DFT results

Task: estimate the DFT-LDA result for a two-dimensional (2D) nanosheet of monoclinic Sn2NbS6 in C2/m (1 layer).
Answer: density of states within about 0.2 eV of the Fermi energy 0.210 states/eV per atom

Task: estimate the HISS result for a (100) slab of orthorhombic SnGa2Ca in Pnma (10.7 Å film) (remark: doubtful).
Answer: density of states within about 0.2 eV of the Fermi energy 0.265 states/eV per atom

Q: What does r2SCAN+SOC give for a (110) slab of tetragonal Ag5Zr in P4/mmm (6.2 Å film)?
A: The density of states within about 0.2 eV of the Fermi energy is 0.484 states/eV per atom.

Q: What does DFT (r2SCAN) give for a (110) slab of tetragonal Co4RuZr5 in P4/mmm (4.5 Å film)?
A: The density of states within about 0.2 eV of the Fermi energy is 0.847 states/eV per atom and the largest local magnetic moment (spin contribution) is 1.049 Bohr magnetons.

Q: What does DFT-LDA give for a (110) slab of tetragonal Ti2HfC2N in I4mm (8.8 Å film)?
A: The density of states within about 0.2 eV of the Fermi energy is 0.247 states/eV per atom.

Q: What does DFT (PBEsol) give for a (010) slab of orthorhombic GaIrYLa in Amm2 (6.2 Å film)?
A: The density of states within about 0.2 eV of the Fermi energy is 0.907 states/eV per atom.

Q: What does hybrid DFT (HSE06) give for a (001) thin film of Bi2SnBa (about 9 Å thick (on the ordered crystal's own axes), with As for the outermost Bi) (remark: doubtful: the cells may differ in a second way, such as a distortion that only some of them made, so their differences needn't come from the stated change)?
A: The density of states within about 0.2 eV of the Fermi energy is 0.487 states/eV per atom.

Task: estimate the TM result for a (110) slab of cubic ordered RuGe0.5Si0.5 in Fm-3m (6.3 Å film).
Answer: density of states within about 0.2 eV of the Fermi energy 0.568 states/eV per atom

Q: What does r2SCAN+SOC give for a (11-20) slab of rhombohedral SnInCu in R-3m (8.9 Å film)?
A: The density of states within about 0.2 eV of the Fermi energy is 0.314 states/eV per atom.

Q: What does DFT (r2SCAN) give for the (010) surface of CoAl2Si2 in C2/m (7.3 Å film)?
A: The density of states within about 0.2 eV of the Fermi energy is 0.289 states/eV per atom.

Q: What does hybrid DFT (HSE06) give for Sc3Pd2Zn3 in P-62m?
A: The density of states within about 0.2 eV of the Fermi energy is 0.473 states/eV per atom.

Q: What does DFT (PBEsol) give for a (11-20) slab of rhombohedral ZnCo2Y in R3m (8.0 Å film)?
A: The density of states within about 0.2 eV of the Fermi energy is 1.026 states/eV per atom, the spin polarisation of the electronic states near the Fermi level is -43.10 % and the largest local magnetic moment (spin contribution) is 1.334 Bohr magnetons.

Q: What does vdW-DF3-opt1 give for the (100) surface of La6PtZn5 in Cmmm (7.8 Å film)?
A: The density of states within about 0.2 eV of the Fermi energy is 0.951 states/eV per atom.

Q: What does hybrid DFT (HSE06) give for a (110) slab of tetragonal GaZn4Zr5 in P4/mmm (8.7 Å film)?
A: The density of states within about 0.2 eV of the Fermi energy is 0.630 states/eV per atom.

Q: What does DFT (PBEsol) give for a (001) thin film of NbTi2 (about 13 Å thick)?
A: The density of states within about 0.2 eV of the Fermi energy is 1.718 states/eV per atom.

Q: What does vdW-DF3-opt2 give for a (10-10) slab of hexagonal Ti2ZrHf6 in P6/mmm (16.8 Å film)?
A: The density of states within about 0.2 eV of the Fermi energy is 1.280 states/eV per atom.

Q: What does DFT (PBEsol) give for the (110) surface of rutile VO2 in P42/mnm (6.4 Å film)?
A: The density of states within about 0.2 eV of the Fermi energy is 0.391 states/eV per atom, the spin polarisation of the electronic states near the Fermi level is 54.03 % and the largest local magnetic moment (spin contribution) is 0.837 Bohr magnetons.

Task: estimate the hybrid DFT (HSE06) result for the (110) surface of RuNi4Al5 in C2/m (7.7 Å film).
Answer: density of states within about 0.2 eV of the Fermi energy 0.338 states/eV per atom

Task: estimate the hybrid DFT (HSE06) result for a (110) thin film of Al7Ag3 (about 12 Å thick ({551} on the underlying cubic axes)).
Answer: density of states within about 0.2 eV of the Fermi energy 0.318 states/eV per atom

Task: estimate the DFT-LDA result for monoclinic Ni2Co7Ir in C2/m.
Answer: density of states within about 0.2 eV of the Fermi energy 1.307 states/eV per atom, spin polarisation of the electronic states near the Fermi level -44.01 % and largest local magnetic moment (spin contribution) 1.657 Bohr magnetons

Q: What does HSE06+D3(BJ) give for a sheet of Mo4ReS8Se2 in Cm (2 layers) (remark: doubtful: the average over energy may be far from the value at the Fermi level itself, and can even change the other way)?
A: The density of states within about 0.2 eV of the Fermi energy is 0.300 states/eV per atom.

Q: What does DFT (r2SCAN) give for a (010) slab of orthorhombic In2Te in Cmcm (19.4 Å film)?
A: The density of states within about 0.2 eV of the Fermi energy is 0.325 states/eV per atom.

Q: What does DFT-LDA give for a two-dimensional (2D) nanosheet of monoclinic TaHfTiSe6 in Cm (1 layer)?
A: The density of states within about 0.2 eV of the Fermi energy is 0.449 states/eV per atom.

Q: What does hybrid DFT (HSE06) give for the (001) surface of PdSbF6 in Fm-3m (8.3 Å film) (remark: doubtful: the cells may be in different spin or electronic states, so their differences needn't come from the stated change)?
A: The density of states within about 0.2 eV of the Fermi energy is 0.349 states/eV per atom.